With HSE06 on r2SCAN geometries, we obtain for an O atom (bonded to 3 In at 2.00 to 2.09 Å) in low-density non-crystalline InGaZnO4 (mass density 4.75 g/cm³) (quenched, defect-free, sample ID 5) (remark: such values missed their lab check; a learned potential made the glass) a nuclear quadrupole coupling constant C_Q of ¹⁷O of 5.37 MHz.